crystal  space group  method  bulk elastic modulus [GPa]
La3Au5Zn6  Immm  DFT-r2SCAN  93
TiNbSn  Cmcm  DFT-r2SCAN  134
Zr2CoIr3Si4  P-4m2  DFT-r2SCAN  213
CoRuIr6  P4/mmm  DFT-r2SCAN  343
Pt9In2Ga  P4/mmm  DFT-r2SCAN  226
K2(OH)Br  P21/m  DFT-r2SCAN  19
Y6Rh5Zn  Immm  DFT-r2SCAN  106
PdAu2Sn2Sb2  C2/m  DFT-r2SCAN  85